B1 TbTe(100) on top of 4H SiC(0001)A by r2SCAN+rVV10 with HSE06 band edges (remark: this method failed a lab check: a barrier's change between two metals on one substrate; 4f levels left out) -> n-type SBH 1.47 eV, p-type SBH 1.67 eV
tetragonal TaRu(101) on top of rhombohedral GeSb2Te4(0001) by r2SCAN+rVV10 with HSE06 band edges (remark: this method failed a lab check: a barrier's change between two metals on one substrate) -> n-type SBH 0.00 eV, p-type SBH 0.13 eV
orthorhombic PtSi(101) on top of β-BiF3(101) by r2SCAN+rVV10 with HSE06 band edges (remark: this method failed a lab check: a barrier's change between two metals on one substrate) -> n-type SBH 1.57 eV
InGaAs2(001)/TiGe2 interface by r2SCAN with HSE06 band edges (remark: this method failed a lab check: a barrier's change between two contacts on one III–V crystal; this method failed a lab check: a barrier's change between two nitrides or other such compounds on Si or Ge) -> n-type SBH -0.17 eV
pyrite CuS2(100) on top of monoclinic BiSe2(100) by r2SCAN+rVV10 with HSE06 band edges (remark: this method failed a lab check: a barrier's change between two metals on one substrate) -> n-type SBH 0.48 eV, p-type SBH 0.23 eV
L12 VRh3(100) on top of orthorhombic Bi2GeO5(100) by r2SCAN+rVV10 with HSE06 band edges (remark: this method failed a lab check: a barrier's change between two metals on one substrate) -> n-type SBH 0.65 eV
Sb(01-12) contact to monolayer BiOBr by r2SCAN+rVV10 with HSE06 band edges (remark: this method failed a lab check: a barrier's change between two contacts, against spectra) -> n-type SBH -0.383 eV
4H-SiC–a-Sr0.6Sc0.4O1.2 interface by r2SCAN with hybrid band edges (remark: a learned potential made the glass; this method failed a lab check: barrier for electrons) -> band offset CBM(insulator) − CBM(semiconductor) 0.384 eV